Within r2SCAN+rVV10, from the Fermi surface, SbBr4 (P-43m) is found to have an average plasma frequency of 2.32 eV.

Au5CdSi (Cmcm) was studied in r2SCAN, from the Fermi surface, where its average plasma frequency equals 5.15 eV.

Within r2SCAN+rVV10, from the Fermi surface, Na3CaNb4O12 (Pm) is found to have an average plasma frequency of 2.78 eV.

SrNi2Ge (Pmmn) was studied in r2SCAN, from the Fermi surface, where its average plasma frequency equals 3.75 eV.

Cu12Al17 (I-43m) was studied in r2SCAN, from the Fermi surface, where its average plasma frequency equals 5.46 eV.

Sn4As3Se (I4/mmm) was studied in r2SCAN, from the Fermi surface, where its average plasma frequency equals 5.86 eV.

Within r2SCAN+rVV10, from the Fermi surface, Po5Te4I (C2/m) is found to have an average plasma frequency of 4.54 eV.

Within r2SCAN, from the Fermi surface, ScTiN2 (R-3m) is found to have an average plasma frequency of 5.67 eV.